Q: What does r2SCAN give for intermetallic Zr3ZnGa3 in C2/m?
A: The unscreened Drude ħω_p is 2.65 eV, the minimum unscreened ħω_p over polarizations is 2.23 eV, the lowest plasmon excitation energy is 15.71 eV, the opaque-surface solar absorptance α_sol is 48 %, the daylight transmittance of a 10 nm film is 30 % and the hyperbolic bandwidth is 0.00 eV.

Q: What does r2SCAN give for intermetallic Mn2Rh3Pt4 in C2/m?
A: The resistivity × MFP, worst axis is 17.9 ×10⁻¹⁶ Ω m².

Q: What does r2SCAN give for barium mercury zinc fluoride (BaHgZnF6) in P312?
A: The m_e* is 0.71 m_e.

Q: What does r2SCAN give for C13H16N4O3 in P-1?
A: The r2SCAN E_g w/o SOC is 3.93 eV.

Q: What does HSE06 give for gallium vanadium chloride (GaV2Cl6) in C2/m?
A: The calculated energy gap is 1.26 eV.

Q: What does r2SCAN give for intermetallic Cu4Ag in Pmmn?
A: The average QTAIM charge of Cu is 0.02 e and the average QTAIM charge of Ag is -0.06 e.

Q: What does r²SCAN+rVV10 give for Cs2U2S5 in Cmce?
A: The hole mass along the b-axis is 7.5 m_e and the hole effective mass along the c axis is 7.6 m_e.

Q: What does r2SCAN give for FeIr3Zn2 in Cmmm?
A: The heat of formation is -0.22 eV atom⁻¹.